Computed values

r2SCAN run on grain-boundary diffusion of Mg along the (11-22)[1-100] symmetric tilt boundary of hcp Ru (remark: this method missed its lab check) finished: segregation energy from its most stable site in bulk Ru (negative if bound) = -0.47 eV